| Formula | System | Theory | Remark | Result |
|---|---|---|---|---|
| SiO$_{2}$(101) (α-cristobalite, single SiOH: 4.9 nm⁻²) | Si atom (in C6H18ClSb2Si2; bonded to 3 C and Sb; one of 2 alike) of the adsorbed product of the step O-SbCl2* + Sb(SiMe3)3 → O-SbCl(Sb(SiMe3)2)* + SiMe3Cl (earlier: SbCl3 binds at O-H and loses Cl as HCl), surface concentration Γ = 0.61 nm⁻² | r²SCAN ΔSCF on r²SCAN+rVV10 geometries | not checked against measurements; the product may have lower forms | initial-state part of the Si 2p3/2 shift (relative to Si bonded to 3 C and Sb in gaseous Sb(SiMe3)3) 0.62 eV |
| hydroxylated hexagonal La$_{2}$O$_{3}$(0001) surface at a coverage of 10.0 OH nm⁻² | Si atom (in SiH2; bonded to 2 H, and to 2 O of the surface) of reacted SiH2Cl2 (split into SiH2 (on O) and 2 × Cl (on La)), surface concentration Γ = 0.83 nm⁻² | r²SCAN ΔSCF on r²SCAN+rVV10 geometries | not checked against measurements; one of several forms of this termination; the surface is metastable, as it has a lower form; other products may be lower | initial-state component of the Si 2p3/2 chemical shift with respect to silicon bonded to 2 hydrogen and 2 chlorine atoms in gaseous SiH$_{2}$Cl$_{2}$ -1.68 eV |